Calculated properties

SrCe3V4O16 in P-4m2 by DFT-HSE06 -> calculated single-spin-channel band gap 4.32 eV